Calculated properties

formula; symmetry; theory; remark; ΔH_mix relative to Cs₃Na₃As₂ (R3̄m) and Cs₃K₃As₂ (R3̄m) [meV/atom]
As₂Cs₃KNa₂; C2/m, no. 12; SCAN; doubtful: it includes the strain energy of another functional's geometry; -11.55